| Crystal | Symmetry | Theory | Reuss bulk modulus at 300 K by r2SCAN [GPa] |
|---|---|---|---|
| rhombohedral zirconium oxide Zr3O | R32 | r²SCAN, Reuss's bound at 300 K | 135.9 |
| Na3InO3 | P21/c | r²SCAN, Reuss's bound at 300 K | 49.1 |
| triclinic FeSi4P4 | P1 | r²SCAN, Reuss's bound at 300 K | 116.0 |
| Hf3GeO8 | I-42m | r²SCAN, Reuss's bound at 300 K | 217.1 |
| NaHoGeO4 | Pnma | r²SCAN, Reuss's bound at 300 K | 95.6 |
| monoclinic yttrium indium sulfide YIn3S6 | P21/m | r²SCAN+rVV10, Reuss's bound at 300 K | 69.8 |